crystal  space group  system  functional  result
Si-I  -  (001) face, 9.5-Å-thick slab passivated with hydrogen  DFT (PBEsol)  IP 5.06 eV
TaSnTe4  P2/m  sheet, 2 layers  DFT (PBEsol)  density of states N(E) averaged over approximately E_F ± 0.2 eV 0.351 states/eV per atom
YNbO4 (yttrium niobium oxide)  P2_1  neutral Cu_i, 24-atom supercell  DFT (PBEsol)  M_tot per cell 0.926 μB; largest on-site spin moment 0.158 μB
Ga4PAs2Sb  R3m  Si substituting for As (site 2 of 2), 25% Si  DFT (PBEsol)  unit cell dimension a 4.001 angstrom; lattice parameter c 40.16 angstrom; average of the 4 shortest interatomic distances from the doping site 2.419 angstrom; lattice volume change on a per-atom basis -0.974 %